| Formula | Symmetry | Functional | Result |
|---|---|---|---|
| barium lanthanum titanium oxide (BaLa3Ti4O12) | P1 | r2SCAN+U | electron mass (at 19° from a) 1.4 m_e; electron mass (at 20° from b) 1.9 m_e; electron mass (at 7° from the normal to the ab plane) 2.2 m_e |
| Ir-Sn-Bi compound Ir4SnBi12 | Im-3 | r2SCAN+rVV10 | interband ε2 (0.5 eV) 33; interband ε2 (0.75 eV) 30; interband ε2 (1 eV) 31; interband ε2 (1.25 eV) 32; interband ε2 (1.5 eV) 39; interband ε2 (2 eV) 30 |
| Sr-Ca-Au compound SrCa2Au2 | P4/mbm | r²SCAN | quadrupole coupling size (Ca) 1.85 MHz; highest NQR line (Ca) 0.390 MHz |
| scandium gallium carbide (Sc8GaC4) | I4/m | r²SCAN | electrons per atom (filled shells, C 2p) 3.5; band centre from the Fermi level (filled shells, C 2p) -2.49 eV |
| Ta-Nb-Mo compound Ta2Nb5Mo4 | C2/m | r²SCAN | interband ε2 (0.5 eV) 77; interband ε2 (0.75 eV) 42; interband ε2 (1 eV) 31; interband ε2 (1.25 eV) 27; interband ε2 (1.5 eV) 27; interband ε2 (2 eV) 25 |
| Cr-Ni-In compound Cr3Ni12In | P4/mmm | r²SCAN | volume 11.4 Å³ per atom |
| Y-Co-Zn compound Y10CoZn3 | P6_3/mmc | r²SCAN | nearest neighbours (Y–Co) 2.69 Å; nearest neighbours (Y–Zn) 3.03 Å |
| K2PaF7 (potassium heptafluoroprotactinate(V)) | C2/c | r²SCAN | electrons per atom (filled shells, K 3p) 6.0; band centre from the valence band top (filled shells, K 3p) -9.16 eV; electrons per atom (filled shells, Pa 6d) 1.3; band centre from the valence band top (filled shells, Pa 6d) -2.73 eV; electrons per atom (filled shells, Pa 5f) 1.3; band centre from the valence band top (filled shells, Pa 5f) -1.66 eV |
| pyrite-type MgSe2 | Pa-3 | HSE | calculated band gap 2.64 eV |
| Pd6Cu5Zn | Cmmm | r²SCAN | unscreened plasma energy of free electrons 5.73 eV; least unscreened plasma energy over polarisations 5.65 eV; plasmonic quality −ε1/ε2 at 633 nm 0.40; sunlight absorbed by an opaque piece 37 %; daylight through a 10 nm film 24 %; width of hyperbolic range 0.00 eV |
| Rh2KSbAs | I4mm | r²SCAN | mean Bader charge (K) 0.79 e; mean Bader charge (Rh) -0.33 e; mean Bader charge (Sb) 0.08 e; mean Bader charge (As) -0.20 e |
| Ba2IrNbO6 | Fm-3m | r²SCAN | distance to the next valence band 0.00 eV |